low-density a-InGaZnO₄ model with ρ = 5.53 g·cm⁻³, 12 O atoms (those within 4 Å of the defect) at interstitial H (charge -1; as H on metal; nearest metals Zn at 1.7 Å, In at 1.9 Å, Zn at 2.9 Å, In at 2.9 Å and In at 3.4 Å) by r2SCAN (remark: not checked against measurements; a learned potential made the glass; usually not the lowest form at this charge; without the cell's charged background, about 0.2 eV higher per unit of positive charge) → average initial-state O 1s BE shift vs. the same atoms in the defect-free cell -0.16 eV